Formula	Symmetry	System	Functional	Result	measured
CrRh3	Pm-3m	spins tetrahedral	DFT (PBEsol)	cell parameter a 3.739 Å; theoretical density 11.46 g/cm3; average distance from each atom to its closest neighbor 2.644 Å	-
Mn<sub>2</sub>B	I4/mcm	P = 2 GPa	r2SCAN meta-GGA	theoretical E<sub>gap</sub> 0.00 eV	Mn2B (phase not stated) at ambient pressure: band gap 0 eV (a metal, no gap)